Simulation summary

| Crystal | Symmetry | System | Method | Remark | Result |
|---|---|---|---|---|---|
| Sc2SbAsSe6 | Pm | - | PBEsol | - | avg. distance from As to its 6 NNs 2.720 Å; avg. distance from Sb to its 6 NNs 2.878 Å |
| Hf4S5Te3 | Pm | +0.8% axial strain in the [100] direction | r²SCAN+D3(BJ) | without LO-TO splitting | ω_max(Γ) 316 cm⁻¹ |
| Na2LiInBr2Cl4 | P1 | +1.6% axial strain in the [100] direction | PET-OMat-S (machine-learned potential) | - | energy relative to the unstrained structure 0.569 meV per atom; σ_uniaxial (tensile > 0) 0.408 GPa |
| InGaAl2AsPSb2 | P1 | - | PBEsol | - | polycrystalline longitudinal sound velocity 4.686 km/s; vt (polycrystal) 2.607 km/s; Debye temperature (elastic) 290.6 K |